DFT results

[RPBE//rev-vdW-DF2] reaction IrF* → Ir* + F* on Si-terminated IrSi(011) (axes b < a < c) precovered with 5.1 F per nm², cell cross-section 1.57 nm^2 (remark: the surface itself rearranges): forward barrier E_a,fwd, referenced to the adsorbed reactant = 0.59 eV